Simulation summary

| Crystal | Symmetry | Case | Method | Remark | Result |
|---|---|---|---|---|---|
| alpha-cristobalite SiO2 (101) surface carrying 4.9 × 10¹⁴ NH2/cm² | - | band of the twist of NH2 bonded to Hf and Si (mixed with the rock of NH2 bonded to Hf and Si; one mode per cell) at the reacting site after the step N-H* + Hf(NEtMe)4 → N-Hf(NEtMe)3* + HNEtMe, 1.6 nm² cell | r²SCAN+rVV10 | not checked against measurements; one of several forms of this termination; the product may have lower forms | surface-normal component of the infrared intensity per cell 12 km/mol |
| indium gallium zinc oxide | R3m | rhodium atom occupying a zinc lattice site | HSE06 | - | zero-phonon transition energy for electron capture by the q = +2 defect 1.85 eV; Franck–Condon relaxation energy on electron trapping by the +2 charge state 1.14 eV; average phonon energy for electron capture in charge state +2 73 meV; S (Huang–Rhys, lower bound) for e⁻ capture at q = +2 15.5; classical CC-diagram barrier to nonradiative electron trapping by a defect of charge +2 0.11 eV |
| aqueous cleavage of the Si-O bond of Si(OH)-O at a corner of the cube Si8O12, whose other corners bear H (a cluster model of SiO2) by HF | - | 3 further explicit waters, etchant at 1 mol/L, associative path | ωB97M-V/C-PCM//B3LYP-D4 | this method missed its lab check | G_rel of the reactant complex (RC) at 25 °C, with the infinitely separated reactants set to zero 24.7 kJ mol⁻¹; Gibbs energy of the addition intermediate at 25 °C measured from the isolated reactants 30.6 kJ mol⁻¹; Gibbs energy of the Si–O cleavage/H-transfer transition state TS2 at 25 °C relative to the reactants at infinite separation 65.6 kJ mol⁻¹; relative Gibbs energy of the post-reaction complex (25 °C, separated reactants as zero) 11.5 kJ mol⁻¹ |
| hydroxylated monoclinic ZrO2(-111) surface (4.5 bridging OH/nm²) | - | surface Zr atom (bonded to 6 O, and to Cl of the adsorbate; 1.5 Å below the adsorbate-free surface's top heavy atom) beside reacted SiH2Cl2 (split into SiH2 (on O) and 2 × Cl (on Zr)), coverage 0.75 per nm² | PBEsol ΔSCF on r²SCAN+rVV10 geometries | its lab check passed, but had no case like this; other products may be lower; less sure for a transition metal in a compound | Zr 3d5/2 core-level shift with respect to the substrate line -0.21 eV |
| hydrogen interstitial near the interface of nitrided SiO2 on polar 4H-SiC surfaces | - | 1.5 Å into the amorphous SiO2 from interface 1, the Si face, (0001), of 4H-SiC against nitrided SiO2, bonded to 1 C at charge +2, bonded to 1 C at charge -1 | HSE06 | one site in one model | spin-only total magnetic moment of the supercell, charge state 0 1 Bohr magnetons; d_min of the H atom (bond to C, q = 0) 1.094 Å; net atomic charge on the H atom from IAO population analysis, charge state 0 0.20 e; maximum on-site spin moment from Hirshfeld partitioning, on Si, charge state 0 0.58 Bohr magnetons |
| bimolecular gas-phase exchange NbCl5 + SiH2I2 → NbCl4I + SiH2ClI | - | - | transition-state theory with Eckart tunneling on r²SCAN-D4//ωB97X-D3(BJ) | not checked against measurements | log₁₀ of the rate coefficient in cm³ molecule⁻¹ s⁻¹ at 100 °C in the high-pressure limit -25.7; log₁₀ of the rate coefficient in cm³ molecule⁻¹ s⁻¹ at 200 °C in the high-pressure limit -23.5; log₁₀ of the rate coefficient in cm³ molecule⁻¹ s⁻¹ at 300 °C in the high-pressure limit -22.0; log₁₀ of the rate coefficient in cm³ molecule⁻¹ s⁻¹ at 400 °C in the high-pressure limit -21.0 |
| clean (0001) surface of ruthenium | - | reaction Hf(NMe2)4 → C8H23HfN4* + H* (by C-H scission; Hf(NMe2)4 = tetrakis(dimethylamido)hafnium) at a full inhibitor layer of 1,3-dimethylimidazol-2-ylidene (bound by IMe → C5H7N2* + ½ H2; 3.8 per nm²), less one molecule per cell,, 1.57 nm² cell | rev-vdW-DF2//r²SCAN+rVV10 | not checked against measurements | transition-state energy relative to the separated reactants 0.53 eV; Ea from the adsorbed state 1.39 eV; ΔETS = ETS(with inhibitor) − ETS(without inhibitor), best site on each surface 3.37 eV; reaction energy to the adsorbed products, relative to the separated reactants -0.38 eV |
| monoclinic hafnia | - | oxygen vacancy paired with interstitial hydrogen, charge -2, spin 1/2, on the O site with 4 Hf at a mean 2.20 Å, about C1 symmetry, nucleus: O with 4 Hf at 2.11 to 2.27 Å, 2.27 Å from the atom with the most spin | PBEsol on HSE06 geometries | the sign means little, as η is near 1 | CQ(¹⁷O) -0.48 MHz |
| amorphous Al2O3 with 7.2 F per nm² | - | Si atom (bonded to 2 H and 2 Cl) of intact adsorbed SiH2Cl2, coverage 0.90 per nm² | r²SCAN ΔSCF on r²SCAN+rVV10 geometries | not checked against measurements; one small patch, and a learned potential made the glass; the surface is metastable, as it has a lower form | Si 2p3/2 CLS (reference: Si bonded to 2 H and 2 Cl in SiH2Cl2 gas) 0.07 eV; ΔEB(Si 2p3/2), initial-state part (vs. Si bound to 2 H and 2 Cl in gas-phase SiH2Cl2) 0.90 eV; core-hole screening contribution to the Si 2p3/2 BE shift (referenced to Si with 2 H and 2 Cl bonded neighbors in SiH2Cl2 vapor) -0.83 eV |
| amorphous In2O3 | - | O atom (of a hydroxyl; neighbours In at 2.10 Å (which has 4 O), In at 2.13 Å (5 O); H at 0.983 Å; 0.98 Å from the defect) at interstitial H (charge +1; as a hydroxyl; nearest metals In at 2.7 Å, In at 2.8 Å, In at 3.1 Å, In at 3.2 Å and In at 3.2 Å), 1 eV broadening, energy scale calibrated to ZnO's measured peak | LAK with a full core hole on r²SCAN geometries | such values missed their lab check; a learned potential made the glass; includes a lasting rearrangement of the glass | onset energy of the oxygen K-edge NEXAFS spectrum at the 0.25 Mb level 533.04 eV; center of gravity of the O K-edge absorption from 528 to 548 eV 539.17 eV; energy of the 1st of 3 peaks in the oxygen K-edge X-ray absorption spectrum 534.4 eV; absorption peak position E_peak at the O K edge (peak 2 of 3) 537.6 eV; O K-edge absorption peak energy (3rd of 3 peaks) 541.4 eV |
| Ru at the Mo Σ3 (112) symmetric tilt GB with [1-10] tilt axis (bcc) | - | one solute atom per 0.73 nm² | r²SCAN | only its sign was checked against measurements | effect of solute on work of separation, per solute atom, Rice-Wang (positive = cohesion-enhancing, negative = embrittling), ground-state solute site on either fracture surface -0.31 eV; change in the Griffith work of interfacial separation due to the solute (most stable site on either fracture surface) -0.07 J/m2 |
| gas-phase ion-pair process e⁻ + Ta(NH2)5 → Ta(NH2)4⁺ + NH2⁻ + e⁻ | - | - | PBE0-D3(BJ)//ωB97X-D3(BJ) | not checked against measurements | thermochemical onset at 0 K 7.86 eV |
| NH2/NH-terminated amorphous Si3N4 (4.3 NH2/nm², 4.3 NH/nm²) | - | reaction N-H* + HfCp(NMe2)3 → N-Hf(C5H5)(NMe2)2* + HNMe2 (HfCp(NMe2)3 = (cyclopentadienyl)tris(dimethylamido)hafnium) at a full inhibitor layer of hexafluoroacetylacetone (enol) (bound by Hhfac + NH2* → C5HO2F6* + NH3; 1.7 per nm²), less one molecule per cell,, 1.16 nm² cell, gas at 10 Pa | transition-state theory on optB88-vdW//r²SCAN+rVV10 | not checked against measurements; its edge-sharing tetrahedra may be unusually reactive; one patch of a glass that a learned potential made; the slab has a lower form; with estimated vibrations | Arrhenius activation energy of the reaction from the adsorbed state at 250 °C 0.65 eV; log10 of the rate constant from the adsorbed state in s⁻¹ at 250 °C 4.8; log10 kr (reverse reaction, kr in s⁻¹) at 250 °C 9.4; log10 γ (γ = reaction probability per collision) at 250 °C -1.9 |
| interstitial H in a stack of monoclinic HfO2(010) between Mo(110) electrodes with 5.6 more O per nm² | - | 1.6 Å from the electrode's outer plane at interface 1, 9.4×10¹³ per cm² | r²SCAN | one site in one model; only its sign was checked against measurements | ΔΦe, positive for increasing effective work function 0.14 eV |
| clean Si(111)-2×2 with adatoms | - | band of the umbrella of SiH3 bonded to Si (2 modes per cell) at the reacting site after the step Si2H6(g) → SiH3* + SiH3* (at an adatom and the nearest rest atom (bare Si and bare Si)), 1.5 nm² cell | r²SCAN+rVV10 | the product may have lower forms | harmonic frequency ω of the band's lowest-frequency mode 846 cm^-1; harmonic wave number of the uppermost mode in the band 865 cm^-1 |
| RhAl(110)/TiN(111)/RhAl(110) sandwich with CsCl-type RhAl and 7 atomic planes of Ti-terminated rock-salt TiN | - | listed from the bottom up, matched at 6:10:6 surface cells, strained by up to 1.7%, each crystal's close-packed rows turned from the last one's by 19° then 19° | r²SCAN | this method missed its lab check; an idealized interface | Wa, TiN/overlying RhAl interface 3.84 J/m2 |